Calculated properties

Compound & Symmetry & System & Functional & Remark & Configurational energy (C222 ordering taken as zero) [meV per atom] \\
\hline
orthorhombic NiCo$_3$Lu$_2$Si$_4$ & Ibam, no. 72 & Ibam site ordering, fraction of unlike pairs = 50% & BEEF-vdW & doubtful: it includes the strain energy of another functional's geometry & 1.538 \\